Calculations on an In atom (neighbours O at 2.04, 2.13, 2.19, 2.20 and 2.24 Å; nearest metal Ga at 3.13 Å; 2.39 Å from the defect) at an O vacancy (charge +1; the missing O was bonded to 1 In, 1 Ga and 2 Zn; nearest metals Ga at 1.9 Å, Zn at 2.3 Å, In at 2.4 Å, Zn at 2.4 Å and In at 3.6 Å) in InGaZnO4 in the amorphous phase with LAK on r2SCAN geometries (remark: a learned potential made the glass; it may ionize in a larger cell; this form is never the stable one in HSE06) yield a s-like net spin within the atom's PAW radius of 0.004 electrons, a p-orbital spin population in the atom's PAW sphere of 0.001 electrons and an on-site d spin population (PAW sphere) of 0.003 electrons.